Simulation summary

According to r2SCAN on HSE06 geometries, the Li interstitial next to a Sr dopant on a Hf site in monoclinic HfO2 (charge 0, spin 1/2, about C1 symmetry, nucleus: Hf with 7 O at 2.02 to 2.21 Å, 2.2 Å from the atom with the most spin) (remark: this charge is never the stable one) has a spin-up minus spin-down electron count in the atom's Voronoi cell of -0.004 electrons.